orthorhombic In2PaTaO8 (space group Cmmm); r2SCAN meta-GGA; conduction-band density-of-states effective mass: 13 m_e; conduction-band effective DOS at 300 K: 1.1e+21 per cm³; energy separation to the next conduction band: 0.07 eV; hole mass: 1.2 m_e; hole DOS effective mass: 2.8 m_e; effective density of states for holes at T = 300 K: 1.2e+20 per cm³
RbCrP2Se4S3 (space group C2); r²SCAN+rVV10; conduction-band density-of-states effective mass: 6.1 m_e; conduction-band effective DOS at 300 K: 3.8e+20 per cm³; ΔE to next CB (same spin): 0.03 eV; hole mass: 5.9 m_e; hole DOS effective mass: 6.1 m_e; effective density of states for holes at T = 300 K: 3.8e+20 per cm³
cubic LiTiNiAl (space group F-43m); r2SCAN meta-GGA; conduction-band density-of-states effective mass: 5.7 m_e; conduction-band effective DOS at 300 K: 3.4e+20 per cm³; energy separation to the next conduction band: 0.55 eV; hole mass: 1.3 m_e; hole DOS effective mass: 7.8 m_e; effective density of states for holes at T = 300 K: 5.5e+20 per cm³
rhombohedral Na4La3BiS8 (space group R-3m); r²SCAN+rVV10; conduction-band density-of-states effective mass: 1.1 m_e; conduction-band effective DOS at 300 K: 2.9e+19 per cm³; energy separation to the next conduction band: 0.00 eV; hole mass: 1.0 m_e; hole DOS effective mass: 3.1 m_e; effective density of states for holes at T = 300 K: 1.4e+20 per cm³